{"compound": "BaSrLaNbO6", "space_group": "P222", "method": "DFT-r2SCAN", "electron effective mass for density of states calculations [mₑ]": 2.0, "conduction-band effective DOS at room temperature [cm⁻³]": 7.3e+19, "spacing of the two lowest CBs [eV]": 0.01, "effective mass (holes) [mₑ]": 6.0, "mdh* [mₑ]": 9.2, "valence band effective density of states Nv at room temperature [cm⁻³]": 7e+20}
{"compound": "Bi2AuF12", "space_group": "P-1", "method": "r²SCAN+rVV10", "electron effective mass for density of states calculations [mₑ]": 0.96, "conduction-band effective DOS at room temperature [cm⁻³]": 2.4e+19, "energy separation to the next conduction band of the same spin [eV]": 0.22, "effective mass (holes) [mₑ]": 45, "mdh* [mₑ]": 17, "valence band effective density of states Nv at room temperature [cm⁻³]": 1.8e+21}
{"compound": "CsHg3Cl7", "space_group": "C2/m", "method": "r²SCAN+rVV10", "electron effective mass for density of states calculations [mₑ]": 0.55, "conduction-band effective DOS at room temperature [cm⁻³]": 1e+19, "spacing of the two lowest CBs [eV]": 1.24, "effective mass (holes) [mₑ]": 2.2, "mdh* [mₑ]": 5.7, "valence band effective density of states Nv at room temperature [cm⁻³]": 3.4e+20}
{"compound": "Na2Tl2OsO6", "space_group": "C2/m", "method": "DFT-r2SCAN", "electron effective mass for density of states calculations [mₑ]": 0.83, "conduction-band effective DOS at room temperature [cm⁻³]": 1.9e+19, "spacing of the two lowest CBs [eV]": 0.56, "effective mass (holes) [mₑ]": 0.17, "mdh* [mₑ]": 0.24, "valence band effective density of states Nv at room temperature [cm⁻³]": 2.9e+18}
{"compound": "BaZrV2O8", "space_group": "P-3m1", "method": "DFT-r2SCAN", "electron effective mass for density of states calculations [mₑ]": 2.3, "conduction-band effective DOS at room temperature [cm⁻³]": 8.5e+19, "spacing of the two lowest CBs [eV]": 0.00, "effective mass (holes) [mₑ]": 2.2, "mdh* [mₑ]": 3.9, "valence band effective density of states Nv at room temperature [cm⁻³]": 2e+20}
{"compound": "trigonal Ge2Sb2Te5", "method": "r²SCAN+rVV10", "electron effective mass for density of states calculations [mₑ]": 0.92, "conduction-band effective DOS at room temperature [cm⁻³]": 2.2e+19, "spacing of the two lowest CBs [eV]": 0.00, "effective mass (holes) [mₑ]": 0.087, "mdh* [mₑ]": 0.12, "valence band effective density of states Nv at room temperature [cm⁻³]": 9.9e+17}
{"compound": "Rb3LaPu2S6", "space_group": "C2/m", "method": "r²SCAN+rVV10", "electron effective mass for density of states calculations [mₑ]": 7.4, "conduction-band effective DOS at room temperature [cm⁻³]": 5e+20, "energy separation to the next conduction band of the same spin [eV]": 0.02, "energy separation to the opposite-spin conduction band minimum [eV]": 0.77, "effective mass (holes) [mₑ]": 11, "mdh* [mₑ]": 4.7}
{"compound": "C6H8AgBF4N4", "space_group": "P-1", "method": "r²SCAN+rVV10", "electron effective mass for density of states calculations [mₑ]": 4.1, "conduction-band effective DOS at room temperature [cm⁻³]": 2.1e+20, "spacing of the two lowest CBs [eV]": 0.25, "effective mass (holes) [mₑ]": 2.6, "mdh* [mₑ]": 4.2, "valence band effective density of states Nv at room temperature [cm⁻³]": 2.2e+20}
{"compound": "K3HoY2Se6", "space_group": "C2/m", "method": "r²SCAN+rVV10", "electron effective mass for density of states calculations [mₑ]": 1.4, "conduction-band effective DOS at room temperature [cm⁻³]": 4.1e+19, "spacing of the two lowest CBs [eV]": 0.37, "effective mass (holes) [mₑ]": 0.71, "mdh* [mₑ]": 1.4, "valence band effective density of states Nv at room temperature [cm⁻³]": 4.1e+19}
{"compound": "Cs2PtTe2", "space_group": "Immm", "method": "r²SCAN+rVV10", "electron effective mass for density of states calculations [mₑ]": 2.2, "conduction-band effective DOS at room temperature [cm⁻³]": 8e+19, "spacing of the two lowest CBs [eV]": 1.45, "effective mass (holes) [mₑ]": 1.1, "mdh* [mₑ]": 1.2, "valence band effective density of states Nv at room temperature [cm⁻³]": 3.1e+19}
{"compound": "β-SnB4O7", "method": "DFT-r2SCAN", "electron effective mass for density of states calculations [mₑ]": 0.67, "conduction-band effective DOS at room temperature [cm⁻³]": 1.4e+19, "spacing of the two lowest CBs [eV]": 0.80, "effective mass (holes) [mₑ]": 1.7, "mdh* [mₑ]": 1.7, "valence band effective density of states Nv at room temperature [cm⁻³]": 5.5e+19}
{"compound": "C30H32N2", "space_group": "P-1", "method": "r²SCAN+rVV10", "electron effective mass for density of states calculations [mₑ]": 4.8, "conduction-band effective DOS at room temperature [cm⁻³]": 2.6e+20, "spacing of the two lowest CBs [eV]": 0.01, "effective mass (holes) [mₑ]": 9.7, "mdh* [mₑ]": 6.6, "valence band effective density of states Nv at room temperature [cm⁻³]": 4.3e+20}
{"compound": "Li2CaUSe4", "space_group": "P2/m", "method": "DFT-r2SCAN", "electron effective mass for density of states calculations [mₑ]": 3.1, "conduction-band effective DOS at room temperature [cm⁻³]": 1.4e+20, "energy separation to the next conduction band of the same spin [eV]": 0.25, "effective mass (holes) [mₑ]": 1.9, "mdh* [mₑ]": 3.4, "valence band effective density of states Nv at room temperature [cm⁻³]": 1.6e+20}
{"compound": "K3VMo3O13·2H2O", "space_group": "C2/m", "method": "DFT-r2SCAN", "electron effective mass for density of states calculations [mₑ]": 19, "conduction-band effective DOS at room temperature [cm⁻³]": 2e+21, "spacing of the two lowest CBs [eV]": 0.08, "effective mass (holes) [mₑ]": 36, "mdh* [mₑ]": 11, "valence band effective density of states Nv at room temperature [cm⁻³]": 8.8e+20}
{"compound": "CsUTeO6", "space_group": "Imma", "method": "DFT-r2SCAN", "electron effective mass for density of states calculations [mₑ]": 1.6, "conduction-band effective DOS at room temperature [cm⁻³]": 5e+19, "energy separation to the next conduction band of the same spin [eV]": 0.92, "mdh* [mₑ]": 38, "valence band effective density of states Nv at room temperature [cm⁻³]": 5.9e+21, "energy separation to the next valence band of the same spin [eV]": 1.63}
{"compound": "CuAlI2Cl2", "space_group": "C2", "method": "r²SCAN+rVV10", "electron effective mass for density of states calculations [mₑ]": 0.40, "conduction-band effective DOS at room temperature [cm⁻³]": 6.2e+18, "spacing of the two lowest CBs [eV]": 0.63, "effective mass (holes) [mₑ]": 3.0, "mdh* [mₑ]": 8.4, "valence band effective density of states Nv at room temperature [cm⁻³]": 6.1e+20}
{"compound": "C14H13NO7", "space_group": "P21", "method": "r²SCAN+rVV10", "electron effective mass for density of states calculations [mₑ]": 12, "conduction-band effective DOS at room temperature [cm⁻³]": 1e+21, "spacing of the two lowest CBs [eV]": 0.00, "effective mass (holes) [mₑ]": 19, "mdh* [mₑ]": 9.5, "valence band effective density of states Nv at room temperature [cm⁻³]": 7.3e+20}
{"compound": "ZnInF3", "space_group": "Pm-3m", "method": "DFT-r2SCAN", "electron effective mass for density of states calculations [mₑ]": 1.1, "conduction-band effective DOS at room temperature [cm⁻³]": 3e+19, "spacing of the two lowest CBs [eV]": 3.65, "effective mass (holes) [mₑ]": 1.6, "mdh* [mₑ]": 3.6, "valence band effective density of states Nv at room temperature [cm⁻³]": 1.7e+20}
{"compound": "K3NaNp2Te6", "space_group": "C2/m", "method": "r²SCAN+rVV10", "electron effective mass for density of states calculations [mₑ]": 15, "conduction-band effective DOS at room temperature [cm⁻³]": 1.5e+21, "energy separation to the next conduction band of the same spin [eV]": 0.04, "effective mass (holes) [mₑ]": 11, "mdh* [mₑ]": 7.7, "valence band effective density of states Nv at room temperature [cm⁻³]": 5.3e+20}
{"compound": "Li6NiF8", "space_group": "Fm-3m", "method": "r²SCAN+U", "electron effective mass for density of states calculations [mₑ]": 9.8, "conduction-band effective DOS at room temperature [cm⁻³]": 7.7e+20, "energy separation to the next conduction band of the same spin [eV]": 0.01, "effective mass (holes) [mₑ]": 5.3, "mdh* [mₑ]": 6.6, "valence band effective density of states Nv at room temperature [cm⁻³]": 4.3e+20}
{"compound": "Co2Mn3Sn(PO4)6", "space_group": "P1", "method": "r²SCAN+U", "electron effective mass for density of states calculations [mₑ]": 2.9, "conduction-band effective DOS at room temperature [cm⁻³]": 1.2e+20, "energy separation to the next conduction band of the same spin [eV]": 0.09, "energy separation to the opposite-spin conduction band minimum [eV]": 0.51, "effective mass (holes) [mₑ]": 3.4, "mdh* [mₑ]": 2.4}
{"compound": "SrSnF4", "space_group": "P4/mmm", "method": "DFT-r2SCAN", "electron effective mass for density of states calculations [mₑ]": 0.52, "conduction-band effective DOS at room temperature [cm⁻³]": 9.4e+18, "spacing of the two lowest CBs [eV]": 2.88, "effective mass (holes) [mₑ]": 2.6, "mdh* [mₑ]": 2.5, "valence band effective density of states Nv at room temperature [cm⁻³]": 1e+20}
{"compound": "SrCaAsBr", "space_group": "R3m", "method": "r²SCAN+rVV10", "electron effective mass for density of states calculations [mₑ]": 1.1, "conduction-band effective DOS at room temperature [cm⁻³]": 2.9e+19, "spacing of the two lowest CBs [eV]": 1.45, "effective mass (holes) [mₑ]": 2.1, "mdh* [mₑ]": 3.1, "valence band effective density of states Nv at room temperature [cm⁻³]": 1.4e+20}
{"compound": "Tl3AsSe4", "space_group": "Pnma", "method": "r²SCAN+rVV10", "electron effective mass for density of states calculations [mₑ]": 2.0, "conduction-band effective DOS at room temperature [cm⁻³]": 7.3e+19, "spacing of the two lowest CBs [eV]": 0.00, "effective mass (holes) [mₑ]": 0.67, "mdh* [mₑ]": 1.2, "valence band effective density of states Nv at room temperature [cm⁻³]": 3.1e+19}